DFT results

Cr3Si-type Ti3Pt
functional: DFT (PBEsol)
formation energy from the elements: -0.68 eV per atom

ScIn3AlN5 (R3m)
functional: DFT (PBEsol)
formation energy from the elements: -0.55 eV per atom

TaTi2 (Fd-3m)
functional: DFT (r2SCAN)
formation energy from the elements: 0.19 eV per atom

ZrNi2Cu (I4/mmm)
functional: MS0
formation energy from the elements: -0.32 eV per atom

Sr5Cd (P4/mmm)
functional: SevenNet-0 (machine-learned potential)
formation energy from the elements: -0.12 eV per atom

HfSnPtTe6 (P3m1)
functional: rev-vdW-DF2
formation energy from the elements: -0.42 eV per atom

SbSeCl (Cm)
functional: PET-OMAD-S+D3(BJ) (machine-learned potential)
formation energy from the elements: -0.54 eV per atom

Ba2TiSTe2Se (Immm)
functional: MS2
remark: doubtful: it includes the strain energy of another functional's geometry
formation energy from the elements: -1.66 eV per atom